{"formula": "low-cristobalite SiO2 (101) facet terminated by single silanols at 4.9/nm²", "case": "surface O atom (bonded to Si, and to W of the adsorbate; 0.1 Å below the adsorbate-free surface's top heavy atom) beside the adsorbed product of the step O-WF5* + Si2H6 → O-WHF4* + SiH2(SiH3)F (earlier: WF6 binds at O-H and loses F as HF), θ = 0.61 nm⁻²", "xc": "HSE06 ΔSCF on r2SCAN+rVV10 geometries", "remark": "its lab check passed, but had no case like this; the product may have lower forms", "core-level O 1s binding energy (from the vacuum level of the adsorbate-free surface, calibrated to one measured line) [eV]": 538.15, "core-level O 1s binding-energy shift (relative to the substrate's own line) [eV]": 0.19}